* Mg3CdO4 (space group Cmmm), carriers: electrons: PBEsol, with the gap widened to HSE06's ion-clamped dielectric constant (E_g increased to the HSE06 value) 3.5, static dielectric constant ε_0 with a scissor correction to the HSE06 gap 14.1
* double perovskite La2LiO6Sb(011) surface: r2SCAN surface energy 1.0 J m-2